{"compound": "MgTi2Fe8Ga", "space_group": "R3m", "method": "r²SCAN", "Mg local moment [μ_B]": -0.15, "Ga local moment [μ_B]": -0.12}
{"compound": "orthorhombic Al₆Mn", "method": "r²SCAN", "nearest-neighbour bond length d(Mn–Al) [Å]": 2.44}